{"compound": "amorphous SiO₂ dried to 1.4 free OH per nm², with strained Si atoms exposed", "system": "reaction O-H* + HfCl4 → O-HfCl3* + HCl at a full inhibitor layer of aniline (bound by aniline → C6H6N* + H*; 1.4 per nm²), less one molecule per cell,, at a gas pressure of 10 Pa, in a 1.45 nm² simulation cell", "method": "transition-state theory on HSE06-D3(BJ)//r²SCAN+rVV10", "remark": "not checked against measurements; one patch of a glass that a learned potential made; the slab has a lower form; with estimated vibrations", "log10 of the net turnover frequency in s⁻¹ at 150 °C, neglecting competing reactions": -1.5, "log10 of the net turnover frequency in s⁻¹ at 250 °C, neglecting competing reactions": 1.2, "log10 of the net turnover frequency in s⁻¹ at 350 °C, neglecting competing reactions": 1.4}
{"compound": "a-Si₃N₄ surface bearing 4.3 NH₂ groups and 4.3 NH groups per nm²", "system": "reaction N-H* + Hf(NMe2)4 → N-Hf(NMe2)3* + HNMe2 (Hf(NMe2)4 = tetrakis(dimethylamido)hafnium) at a full inhibitor layer of methanesulfonic acid (bound by MeSO3H + NH2* → CH3SO3* + NH3; 3.4 per nm²), less one molecule per cell,, at a gas pressure of 10 Pa, in a 1.16 nm² simulation cell", "method": "transition-state theory on ωB97M-V//r²SCAN+rVV10", "remark": "not checked against measurements; its edge-sharing tetrahedra may be unusually reactive; one patch of a glass that a learned potential made; the slab has a lower form; with estimated vibrations", "log10 of the net turnover frequency in s⁻¹ at 150 °C, neglecting competing reactions": -10.2, "log10 of the net turnover frequency in s⁻¹ at 250 °C, neglecting competing reactions": -9.7, "log10 of the net turnover frequency in s⁻¹ at 350 °C, neglecting competing reactions": -9.4}